beta-Ga2Se3 (space group Cc), +0.5% uniaxial strain along [010] | r2SCAN | calculated bandgap energy 1.60 eV [experiment: unstrained Ga2Se3 (β, Cc): band gap = 1.98 eV (300 K, electrical)]
hcp Cu | BEEF-vdW | average DOS within approximately ±0.2 eV of the Fermi level 0.328 states/eV per atom | mean Fermi speed 9.891 10⁵ m/s | isotropic shear modulus μ (Hill approximation) 46.28 GPa | Young's modulus (Voigt–Reuss–Hill average) 123.1 GPa | ΔE vs. FCC 4.20 meV atom⁻¹ | ν_VRH 0.330 [experiment: Cu (Fm-3m): shear modulus = 48.3 GPa (293 K, 99.9% purity), Poisson's ratio = 0.35 (annealed); Cu (phase not stated): Young's modulus = 117 GPa (75 K)]